Calculated properties

r²SCAN+rVV10 gives a surface Ni atom (bonded to H and 5 Si, and to Si of the adsorbate; 0.2 Å above the adsorbate-free surface's top heavy atom) beside intact adsorbed SiH2(NEt2)2 on bare (010) surface of NiSi (space group Pnma, b < a and b < c) (coverage 0.44 per nm²) (remark: the thin slab distorts; the surface is metastable, as it has a lower form) an interatomic distance between bonded Ni and H atoms of 1.62 angstrom, a min. Ni-Si bond distance of 2.35 angstrom, a maximum bond distance r_max(Ni–Si) of 2.63 angstrom and a bond length between surface Ni and adsorbate Si of 2.29 angstrom.